Simulation summary

Within r2SCAN, the (011̄2) facet of barium mercury oxide BaHgO₂ (R3̄m, rhombohedral) is found to have a specific surface energy of 0.30 J/m2.
The (221) facet of AuCu3-type ScIn₃ was studied in r2SCAN, where its specific surface energy equals 0.76 J/m2.
The (110) facet of inverse spinel magnesium orthostannate (Imma, orthorhombic) was studied in r2SCAN (remark: may be polar), where its specific surface energy equals 1.91 J/m2.
The (110) facet of iron aluminum silicide Fe₂Al₃Si (P4mm, tetragonal) was studied in r2SCAN, where its specific surface energy equals 1.58 J/m2.
Within r2SCAN, the (013) facet of intermetallic CaMgPb (Pnma, orthorhombic) is found to have a specific surface energy of 0.72 J/m2.
Within r2SCAN, the (331) surface of TiZn (Fd-3m) is found to have a specific surface energy of 1.78 J/m2.
Within r2SCAN, the (010) facet of β-NaFeO2-type zinc germanium nitride is found to have a specific surface energy of 1.87 J/m2.
The (011) surface of Ag2BiCuO4 (P1) was studied in r2SCAN, where its specific surface energy equals 0.69 J/m2.
Within r2SCAN+rVV10, the (100) facet of BiHgO₂Cl (P2₁/m, monoclinic) is found to have a specific surface energy of 0.37 J/m2.
Within r2SCAN, the (001) facet of strontium palladium silicide SrPd₄Si₄ (I4/m, tetragonal) is found to have a specific surface energy of 1.03 J/m2.
Within PBEsol, the (111̄) facet of Sr₃MgZr₄(AsO₄)₈ (Cm, monoclinic) (remark: perhaps lowered by a distortion) is found to have a specific surface energy of 0.78 J/m2.
Within r2SCAN, the (103) facet of intermetallic La₃PtSn (Pnma, orthorhombic) is found to have a specific surface energy of 0.81 J/m2.